Computed values

At the r²SCAN level, ScTc$_{2}$ (Fd$\bar{3}$m) shows a volume of 16.8 Å³/atom.

According to r²SCAN, Y$_{3}$Hf$_{4}$N$_{8}$ (C2/m) has a volume of 13.6 Å³/atom.

According to r²SCAN, CaThBi2 (P4/mmm) has a volume of 34.4 Å³/atom.

At the r2SCAN+rVV10 level, AgAu$_{2}$TaSe$_{4}$ (P$\bar{4}$2m) shows a volume of 27.8 Å³/atom.